According to r²SCAN, a neutral Ga vacancy in BaAu3Ga2 (space group P6/mmm) (36-atom cell) has a mean outward relaxation of the nearest neighbours around the defect of -0.069 Å and a greatest distance moved by any host atom of 0.096 Å.

At the r²SCAN level, a neutral V(Nb) center in FKNb2O6Sr (space group Immm, orthorhombic) (44-atom cell) shows a mean outward relaxation of the nearest neighbours around the defect of -0.273 Å and a greatest distance moved by any host atom of 1.695 Å.

According to r²SCAN, a neutral Al-on-Hf antisite in HfTaAl4 (space group F-43m) (48-atom cell) has a mean outward relaxation of the nearest neighbours around the defect of 0.009 Å and a greatest distance moved by any host atom of 0.014 Å.

According to r²SCAN, a neutral Al-on-Sc antisite in CaScPt2Al (space group I-4m2) (25-atom cell) has a mean outward relaxation of the nearest neighbours around the defect of -0.072 Å and a greatest distance moved by any host atom of 0.082 Å.

According to r²SCAN, a neutral V(C) center (site 1 of 2) in CGe2Si2 (space group Cm, monoclinic) (50-atom cell) has a mean outward relaxation of the nearest neighbours around the defect of -0.175 Å and a greatest distance moved by any host atom of 0.888 Å.

At the r²SCAN level, a neutral Cu vacancy (8-fold site) in Zr2PdNiCu2Ga2 (space group P-4m2) (32-atom cell) shows a mean outward relaxation of the nearest neighbours around the defect of -0.073 Å and a greatest distance moved by any host atom of 0.175 Å.

At the r²SCAN level, a neutral V(Se) center (site 3 of 3) in S5Se3Zn8 (space group R3m, rhombohedral) (48-atom cell) shows a mean outward relaxation of the nearest neighbours around the defect of -0.322 Å and a greatest distance moved by any host atom of 0.526 Å.

At the r²SCAN level, a neutral Ca(Mg) center (4-fold site) in AsCaMg2Sb (space group P3m1, trigonal) (45-atom cell) shows a mean outward relaxation of the nearest neighbours around the defect of 0.128 Å and a greatest distance moved by any host atom of 0.142 Å.

According to r²SCAN, a neutral Ru(Mg) center in MgRhRuZr (space group P4mm, tetragonal) (32-atom cell) has a mean outward relaxation of the nearest neighbours around the defect of -0.029 Å and a greatest distance moved by any host atom of 0.086 Å.

According to r²SCAN, a neutral Mg(Al) center (next to 4 Al and 8 Li) in Al4Li3Mg (space group P-4m2, tetragonal) (32-atom cell) has a mean outward relaxation of the nearest neighbours around the defect of 0.022 Å and a greatest distance moved by any host atom of 0.039 Å.

At the HSE06 level, a neutral V(Se) center (site 3 of 4) in Cd5PbSe6 (space group R3, rhombohedral) (24-atom cell) shows a mean outward relaxation of the nearest neighbours around the defect of -0.315 Å and a greatest distance moved by any host atom of 1.099 Å.

At the r²SCAN level, a neutral V(Ir) center (site 1 of 2) in Ir5La8Ni (space group I-4, tetragonal) (28-atom cell) shows a mean outward relaxation of the nearest neighbours around the defect of 0.018 Å and a greatest distance moved by any host atom of 0.120 Å.

According to r²SCAN, a neutral Ru(V) center (site 1 of 2) in Ir3Ru3V2 (space group Pm, monoclinic) (32-atom cell) has a mean outward relaxation of the nearest neighbours around the defect of 0.004 Å and a greatest distance moved by any host atom of 0.016 Å.

At the r²SCAN level, a neutral V(Mo) center (next to 8 Mo) in Mo5NbW2 (space group I4/mmm, tetragonal) (32-atom cell) shows a mean outward relaxation of the nearest neighbours around the defect of -0.009 Å and a greatest distance moved by any host atom of 0.032 Å.

At the r²SCAN level, a neutral vanadium-on-silicon antisite defect (9-fold site) in SiTaV (space group P-62m, hexagonal) (27-atom cell) (remark: doubtful) shows a mean outward relaxation of the nearest neighbours around the defect of 0.035 Å and a greatest distance moved by any host atom of 0.256 Å.

According to r²SCAN, a neutral Ag vacancy (site 3 of 3) in Ag5Al (space group Cmmm) (36-atom cell) has a mean outward relaxation of the nearest neighbours around the defect of -0.044 Å and a greatest distance moved by any host atom of 0.094 Å.

According to r²SCAN, a neutral V(Ti) center (next to 3 N and 1 O) in N4OTi8 (space group P-4m2, tetragonal) (26-atom cell) has a mean outward relaxation of the nearest neighbours around the defect of 0.029 Å and a greatest distance moved by any host atom of 0.086 Å.

At the PBEsol level, a neutral V(O) center (site 3 of 4) in La5O12Sn2 (space group C2/m, monoclinic) (38-atom cell) shows a mean outward relaxation of the nearest neighbours around the defect of 0.246 Å and a greatest distance moved by any host atom of 0.367 Å.

According to r²SCAN, a neutral Zr(Nb) center in N6NbTiZr4 (space group P3m1, trigonal) (48-atom cell) has a mean outward relaxation of the nearest neighbours around the defect of 0.014 Å and a greatest distance moved by any host atom of 0.115 Å.

According to HSE06, a neutral Te vacancy (next to 1 Cd and 3 Mg) in MgCd5S4Te2 (space group P3m1) (36-atom cell) has a mean outward relaxation of the nearest neighbours around the defect of -0.490 Å and a greatest distance moved by any host atom of 1.040 Å.

According to r²SCAN, a neutral V(Co) center in CoRhSi2Sr2 (space group P-4m2, tetragonal) (24-atom cell) has a mean outward relaxation of the nearest neighbours around the defect of -0.068 Å and a greatest distance moved by any host atom of 0.137 Å.

According to r²SCAN, a neutral Ga(Pd) center in GaMgPd2 (space group P4/mmm, tetragonal) (32-atom cell) has a mean outward relaxation of the nearest neighbours around the defect of 0.022 Å and a greatest distance moved by any host atom of 0.085 Å.

According to r²SCAN, a neutral Pd vacancy (11-fold site) in Pd7AlGe2 (space group I4/mmm) (30-atom cell) has a mean outward relaxation of the nearest neighbours around the defect of -0.064 Å and a greatest distance moved by any host atom of 0.297 Å.

According to r²SCAN, a neutral In vacancy in MgPd3In3 (space group R-3m) (28-atom cell) has a mean outward relaxation of the nearest neighbours around the defect of 0.058 Å and a greatest distance moved by any host atom of 0.166 Å.